DFT results

Compound & System & Theory & Peak restoring force on Sb [eV/Å] & Upward shift of the antimony atom where the force is largest [Å] & Polar ejection angle θ as the Sb clears the surface [deg] & Kinetic energy of Sb parallel to the surface at the moment of escape [eV] & E$_{kin}$ of the slab at the instant the ejected Sb clears the surface [eV] & max. displacement in the slab as the Sb gets clear [Å] \\
\hline
adsorbate-free GaSb(110) & recoil ejection of Sb from the surface, outward normal impulse on an outermost antimony atom bound to the surface via 3 gallium neighbors, recoil energy 7.927 eV, one trajectory in a 1.58 nm² simulation cell at 0 K & r²SCAN molecular dynamics & 3.14 & 1.25 & 38 & 0.39 & 0.62 & 1.40 \\